- rhodium vanadate (RhVO4) (P21): r2SCAN+U mass density 5.95 g/cm^3, signed distance to the hull of all other phases (positive above) -22 meV atom⁻¹
- antiperovskite Ni3CuN: r2SCAN mass density 8.31 g/cm^3, signed distance to the hull of all other phases (positive above) -13 meV atom⁻¹, E_coh 4.53 eV per atom, density of states at the Fermi energy 0.63 per eV per atom
- Li2BaS2 (I4/mmm): r2SCAN mass density 3.52 g/cm^3, signed distance to the hull of all other phases (positive above) 26 meV atom⁻¹, E_coh 4.07 eV per atom
- ErZnSi (P63/mmc): r2SCAN mass density 7.64 g/cm^3, signed distance to the hull of all other phases (positive above) 12 meV atom⁻¹, density of states at the Fermi energy 0.43 per eV per atom
- W4Si8N16F (P-6m2): r2SCAN mass density 6.48 g/cm^3, signed distance to the hull of all other phases (positive above) 68 meV atom⁻¹, E_coh 6.18 eV per atom, density of states at the Fermi energy 0.09 per eV per atom
- PbZrI6 (P-31c): r2SCAN+rVV10 mass density 5.26 g/cm^3, signed distance to the hull of all other phases (positive above) -5 meV atom⁻¹, E_coh 3.17 eV per atom
- IrN2 (P21/c): r2SCAN+rVV10 mass density 13.39 g/cm^3, signed distance to the hull of all other phases (positive above) 256 meV atom⁻¹, E_coh 5.47 eV per atom
- Sc2TaS6 (C2/m): r2SCAN+D4 mass density 4.12 g/cm^3, signed distance to the hull of all other phases (positive above) 194 meV atom⁻¹, density of states at the Fermi energy 0.32 per eV per atom
- MgTe2O5 (Pbcn): r2SCAN mass density 5.11 g/cm^3, signed distance to the hull of all other phases (positive above) 10 meV atom⁻¹, E_coh 4.16 eV per atom
- BaMo6O12 (R-3): r2SCAN mass density 6.31 g/cm^3, signed distance to the hull of all other phases (positive above) 41 meV atom⁻¹, E_coh 5.83 eV per atom
- ordered Ba1.5Ca0.5Be2CN4 (P4/nbm): r2SCAN mass density 4.24 g/cm^3, signed distance to the hull of all other phases (positive above) 28 meV atom⁻¹, E_coh 5.34 eV per atom
- Mg12Zn3RhTe16 (I-43m): r2SCAN+rVV10 mass density 4.26 g/cm^3, signed distance to the hull of all other phases (positive above) 80 meV atom⁻¹, E_coh 3.09 eV per atom